Computed values

| Compound | System | Method | Remark | Result |
|---|---|---|---|---|
| free pair of neutral palladium and tantalum atoms | lowest electronic state found, relative to the separate atoms | scalar-relativistic CCSD(T) | not checked against measurements; lacks spin-orbit coupling, which matters here | interaction energy (1.1 Å apart) 139.9 eV; interaction energy (1.2 Å apart) 85.70 eV; interaction energy (1.3 Å apart) 51.90 eV; interaction energy (1.4 Å apart) 30.75 eV; interaction energy (1.5 Å apart) 17.39 eV; interaction energy (1.6 Å apart) 9.176 eV |
| free pair of neutral carbon and nitrogen atoms | lowest electronic state found, relative to the separate atoms | scalar-relativistic ωB97M-V | not checked against measurements | interaction energy (0.25 Å apart) 661.0 eV; interaction energy (0.3 Å apart) 444.7 eV; interaction energy (0.35 Å apart) 315.1 eV; interaction energy (0.4 Å apart) 232.9 eV; interaction energy (0.45 Å apart) 175.4 eV; interaction energy (0.5 Å apart) 130.2 eV |